{"compound": "reaction Mo(N(CH3)2)* + H* → Mo* + HN(CH3)2* on Mo/N-terminated β-Mo2N(001)", "method": "rev-vdW-DF2", "remark": "the saddle is only one stage's, and another may be higher; DFT didn't follow the whole path", "Mo-N bond length in the transition state (breaking bond) [angstrom]": 2.62, "N-H bond length in the transition state (forming bond) [angstrom]": 1.04, "imaginary frequency of the transition state (magnitude, rigid slab) [cm⁻¹]": 146, "net Bader charge of the adsorbate at the transition state [e]": 0.05, "zero-point vibrational energy correction to the forward reaction barrier [eV]": 0.16}
{"compound": "the reaction Mo(CH3C(CH2)(CH3)N)((CH3)3CN)* → Mo((CH3)3CN)* + CH3C(CH2)(CH3)N* on Mo(111)", "method": "rev-vdW-DF2", "Mo-N bond length in the transition state (breaking bond) [angstrom]": 3.15, "imaginary frequency of the transition state (magnitude, rigid slab) [cm⁻¹]": 86, "net Bader charge of the adsorbate at the transition state [e]": -1.98, "zero-point vibrational energy correction to the forward reaction barrier [eV]": -0.06}